First-principles data

niobium molybdenum sulfide NbMoS4 (Cm, No. 8), 2D sheet, 2-layer slab by PBE+D3(BJ) → near-Fermi-level density of states (DOS, window half-width ≈ 0.2 eV) 0.496 states/eV per atom
intermetallic Fe2Co5, slab model of the (100) surface, slab thickness ca. 8 Å, Miller indices {310} in the underlying cubic lattice, Ti substitution at the outermost Fe positions by DFT (PBE) (remark: doubtful) → near-Fermi-level density of states (DOS, window half-width ≈ 0.2 eV) 1.219 states/eV per atom, spin polarization ratio near the Fermi energy -63.37 %, largest atomic spin magnetic moment 2.429 Bohr magnetons
intermetallic Mo2Cr(110) (I4/mmm, No. 139), 10.9 Å thick film by DFT (PBEsol) (remark: doubtful) → near-Fermi-level density of states (DOS, window half-width ≈ 0.2 eV) 0.857 states/eV per atom
VSSe (P63mc), sheet, 3 layers by DFT-LDA → near-Fermi-level density of states (DOS, window half-width ≈ 0.2 eV) 0.806 states/eV per atom
rock-salt ZrC by DFT (PBE) → near-Fermi-level density of states (DOS, window half-width ≈ 0.2 eV) 0.151 states/eV per atom, mean Fermi speed 5.640 10⁵ m/s
intermetallic Ru2Pt(010) (Immm, No. 71), 7.6 Å thick film by LDA+SOC → near-Fermi-level density of states (DOS, window half-width ≈ 0.2 eV) 1.434 states/eV per atom
intermetallic RuCuAl2 (Cmme, No. 67) by r2SCAN meta-GGA → near-Fermi-level density of states (DOS, window half-width ≈ 0.2 eV) 0.458 states/eV per atom
Co2NiSi6 (P-3m1), (11-20) surface, 5.7 Å film by DFT (PBEsol) → near-Fermi-level density of states (DOS, window half-width ≈ 0.2 eV) 0.528 states/eV per atom
titanium arsenide TiAs2 (Pnnm, No. 58), (010) surface plane, 16.4 Å thick film by r2SCAN meta-GGA → near-Fermi-level density of states (DOS, window half-width ≈ 0.2 eV) 0.470 states/eV per atom
intermetallic NiFe (R-3m, No. 166) by DFT-LDA → near-Fermi-level density of states (DOS, window half-width ≈ 0.2 eV) 1.204 states/eV per atom, mean Fermi speed 3.045 10⁵ m/s, spin polarization ratio near the Fermi energy -20.94 %, largest atomic spin magnetic moment 2.137 Bohr magnetons [experiment: Fe0.5Ni0.5 (alloy, Fm-3m): ordered moment = 2.6 μB (for Fe, neutron diffraction and magnetometry)]
intermetallic PtSn4(110) (Ccce, No. 68), 5.6 Å thick film by WC → near-Fermi-level density of states (DOS, window half-width ≈ 0.2 eV) 0.416 states/eV per atom
intermetallic SrCaPt2Cd (Imm2, No. 44) by DFT (PBE) → near-Fermi-level density of states (DOS, window half-width ≈ 0.2 eV) 0.433 states/eV per atom
rhodium telluride RhTe2 (Pnnm, No. 58), (100) surface plane, 8.1 Å thick film by DFT (PBEsol) → near-Fermi-level density of states (DOS, window half-width ≈ 0.2 eV) 0.638 states/eV per atom
copper antimonide Cu2Sb, slab model of the (001) surface, about 12 Å thick, with lead in place of the outermost antimony by optB88-vdW → near-Fermi-level density of states (DOS, window half-width ≈ 0.2 eV) 0.431 states/eV per atom
ZrTiSi4 (Amm2), (010) surface, 3.6 Å film by DFT (PBE) → near-Fermi-level density of states (DOS, window half-width ≈ 0.2 eV) 0.967 states/eV per atom
intermetallic CoNi2(0001) (P-3m1, No. 164), 6.0 Å thick film by vdW-DF → near-Fermi-level density of states (DOS, window half-width ≈ 0.2 eV) 1.377 states/eV per atom, spin polarization ratio near the Fermi energy -79.25 %, largest atomic spin magnetic moment 1.744 Bohr magnetons